Computed values

We ran PBEsol on HSE06 geometries on the La(Zr)–Nb(Zr) pair in monoclinic zirconia (No. 14) (charge -1, spin 1/2, about C1 symmetry, nucleus: Nb with 7 O at 1.98 to 2.29 Å, part of the defect and with the most spin) (remark: not checked against measurements) and found that its nuclear quadrupole coupling constant for niobium-93 is -101 MHz.

We ran HSE06 hybrid DFT on the Nb(Sn)–Vac(Sn) pair in rutile tin dioxide (charge -2, spin 1/2, about C1 symmetry, nucleus: Nb with 6 O at 1.80 to 2.17 Å, part of the defect, 5.02 Å from the atom with the most spin) (remark: not checked against measurements) and found that its nuclear quadrupole coupling constant for niobium-93 is 60.8 MHz and its quadrupole asymmetry parameter is 0.74.

When Nb on Mg's site in MgO (Fm-3m) (charge +1, spin 1, about D4h symmetry, nucleus: Nb with 6 O at 2.11 to 2.18 Å, part of the defect and with the most spin) is calculated with r2SCAN on HSE06 geometries (remark: not checked against measurements), the nuclear quadrupole coupling constant for niobium-93 is 53.4 MHz.